Calculated properties

Calculations on orthorhombic CdZnTe₂ in Amm2, No. 38 with LDA yield a calculated band gap Eg of 0.0 eV.

Calculations on orthorhombic Cs₂PbTe₂ in Ibam, No. 72 (+2.4% biaxial strain in the (001) plane, other dimensions held) with GW (G₀W₀@r2SCAN) yield a calculated band gap Eg of 2.6 eV.

Calculations on hexagonal Hf₆VSb₂ in P6̄2m, No. 189 (at 1.5 GPa) with r²SCAN yield a calculated band gap Eg of 0.0 eV.

With LDA, we obtain for rhombohedral Sr₂SeI₂ in R3̄m, No. 166 (on the lattice of Sr2TeI2) a calculated band gap Eg of 3.0 eV.

Calculations on trigonal In₃Ag₂Co₂Sb₃ in P3m1, No. 156 (at 4 GPa) with HSE12s yield a calculated band gap Eg of 0.0 eV.

Calculations on orthorhombic CsMg₃ZnNAs₂ in Pmm2, No. 25 with TASK yield a calculated band gap Eg of 0.9 eV.

Calculations on orthorhombic Fe₃CoPtNi₇ in Pmmm, No. 47 (-0.5% biaxial strain in the (001) plane) with HSE12s yield a calculated band gap Eg of 0.0 eV.

Calculations on Zr2TiBi in Cmcm (-2.25% uniaxial strain along [001]) with r2SCAN-L yield a calculated band gap Eg of 0.0 eV.

With HSE06, we obtain for orthorhombic Mg₂ZnSnSe₄ in Pmm2, No. 25 a calculated band gap Eg of 0.0 eV.

Calculations on trigonal Bi₂Sb₄SeTe₈ in P3m1, No. 156 (+6.75% shear strain between [1-100] and [11-20]) with PBEsol+D3(BJ) (remark: doubtful: the gap is so narrow that the bands may be crossed or inverted) yield a calculated band gap Eg of 0.0 eV.

Calculations on monoclinic C₅H₅Cl₃Hf in P2₁/m, No. 11 (at 1.5 GPa) with HSE06+D3 yield a calculated band gap Eg of 4.9 eV.

With HSE06, we obtain for orthorhombic Y₃NbO₇ in Pnma, No. 62 (on the lattice of La3NbO7) a calculated band gap Eg of 4.5 eV.